At the PBEsol level, TiNb3Co8 [P-4m2] shows an enthalpy of formation of -0.24 eV per atom.
According to PBE+U, Li4V3Zn3O12 [F222] has an enthalpy of formation of -2.14 eV per atom.
At the LDA level, YAlN2 [P3m1] (remark: doubtful: it includes the strain energy of another functional's geometry) shows an enthalpy of formation of -1.53 eV per atom.
According to r2SCAN, Ag6ScAl5O12 [P-31m] (remark: doubtful: it includes the strain energy of another functional's geometry) has an enthalpy of formation of -2.26 eV per atom.
According to LDA, PdPtS2 [R3m] has an enthalpy of formation of -0.34 eV per atom.
At the LAK level, Ni2GeSi [P4/mmm] (remark: doubtful: it includes the strain energy of another functional's geometry) shows an enthalpy of formation of -0.02 eV per atom.
According to WC, WMoRu5Ir [Amm2] (remark: doubtful: it includes the strain energy of another functional's geometry) has an enthalpy of formation of -0.15 eV per atom.
At the PET-OMat-S (machine-learned potential) level, Al4P2AsSb [Amm2] shows an enthalpy of formation of -0.42 eV per atom.